Computed values

r²SCAN+rVV10 predicts that the reaction RuEt(CO)2* + H2 → RuH(CO)2* + C2H6 on amorphous Al2O3 with 7.2 OH per nm², carrying the product of O-H* + RuCpEt(CO)2 → O-RuEt(CO)2* + CpH (cell footprint 1.11 nm²) (remark: one patch of a glass that a learned potential made; the precursor's own reaction is doubtful; the slab has a lower form) has a dTS(H–C) of the bond formed in the reaction of 1.72 angstrom, a dTS(Ru–H) of the bond formed in the reaction of 1.63 angstrom, an interatomic H–H distance at the TS for a bond that breaks of 1.11 angstrom, a dTS(Ru–C) of the bond cleaved in the reaction of 2.23 angstrom, a lower bound on the imaginary frequency of the transition state of 796 cm^-1 and a ZPE(TS) − ZPE(separated reactants) of 0.12 eV.